DFT results

[r2SCAN ΔSCF on r2SCAN+rVV10 geometries] (101) face of alpha-cristobalite SiO2 carrying 4.9 hydroxyls per square nanometre as single silanols, surface O atom (bonded to Si, and to Si of the adsorbate; 0.1 Å above the adsorbate-free surface's top heavy atom) beside the adsorbed product of the step O-H* + Si2H6 → O-SiH3* + SiH4, coverage = 0.61/nm2 (remark: its lab check passed, but had no case like this; the product may have lower forms): E_B(O 1s) (adsorbate-free surface E_vac = 0, calibrated to one experimental line) = 537.97 eV, O 1s binding energy shift relative to the substrate peak = 0.00 eV, initial-state contribution to the substrate-referenced oxygen 1s binding-energy shift = -0.15 eV, final-state term of ΔE_B(O 1s) relative to the substrate peak = 0.15 eV
[PBEsol ΔSCF on r2SCAN+rVV10 geometries] hydroxylated (-111) face of monoclinic-phase HfO2 bearing 2.3 terminal and 2.3 bridging OH groups per square nanometer, surface O atom (bonded to 2 Hf, and to Hf of the adsorbate; 0.6 Å below the adsorbate-free surface's top heavy atom) beside the adsorbed product of the step O-H* + (O)2Hf(NMe2)2* → (O)3Hf(NMe2)* + HNMe2 (earlier: Hf(NMe2)4 binds at O-H and loses NMe2 as HNMe2, then the grafted group loses NMe2 as HNMe2 to another O-H), coverage = 0.76/nm2 (remark: its lab check passed, but had no case like this; the product may have lower forms): E_B(O 1s) (adsorbate-free surface E_vac = 0, calibrated to one experimental line) = 535.29 eV, O 1s binding energy shift relative to the substrate peak = -0.06 eV